C₉H₆FNO₂ (P2₁/c, no. 14)
functional: r2SCAN+rVV10 shifted to the HSE06 gap
n(0): 1.83
electronic dielectric constant: 3.35
index of refraction at 589 nm: 1.90
birefringence in the long-wavelength limit: 0.352
birefringence at 589 nm: 0.405
Abbe's number: 16

TlBa₂YO₅ (Cmc2₁, no. 36)
functional: r2SCAN shifted to the HSE06 gap
n(0): 2.07
electronic dielectric constant: 4.31
index of refraction at 589 nm: 2.17
birefringence in the long-wavelength limit: 0.042
birefringence at 589 nm: 0.061
direct absorption onset at α = 1 μm⁻¹: 2.69 eV

KAg₅Cl₆ (C2/m, no. 12)
functional: r2SCAN shifted to the HSE06 gap
n(0): 1.96
electronic dielectric constant: 3.83
index of refraction at 589 nm: 2.01
birefringence in the long-wavelength limit: 0.004
birefringence at 589 nm: 0.005
Abbe's number: 27

Zr₂(PO₄)₂(SeO₄) (Cc, no. 9)
functional: r2SCAN shifted to the HSE06 gap
n(0): 1.66
electronic dielectric constant: 2.75
index of refraction at 589 nm: 1.68
birefringence in the long-wavelength limit: 0.019
birefringence at 589 nm: 0.021
Abbe's number: 44

Cs2NaPuCl6 (I4/m)
functional: r2SCAN+rVV10 shifted to the HSE06 gap
n(0): 1.63
electronic dielectric constant: 2.64
index of refraction at 589 nm: 1.64
birefringence in the long-wavelength limit: 0.003
birefringence at 589 nm: 0.004
Abbe's number: 56

RbNaMgO2 (C2/c)
functional: r2SCAN shifted to the HSE06 gap
n(0): 1.66
electronic dielectric constant: 2.75
index of refraction at 589 nm: 1.69
birefringence in the long-wavelength limit: 0.021
birefringence at 589 nm: 0.023
Abbe's number: 33

Ba2MgF6 (P-3m1)
functional: r2SCAN shifted to the HSE06 gap
n(0): 1.55
electronic dielectric constant: 2.39
index of refraction at 589 nm: 1.55
birefringence in the long-wavelength limit: 0.000
birefringence at 589 nm: 0.000
Abbe's number: 98

C₁₀H₆Cl₄CuF₂N₂ (P1̄, no. 2)
functional: r2SCAN+rVV10 shifted to the HSE06 gap
n(0): 1.74
electronic dielectric constant: 3.02
index of refraction at 589 nm: 1.77
birefringence in the long-wavelength limit: 0.239
birefringence at 589 nm: 0.250
Abbe's number: 29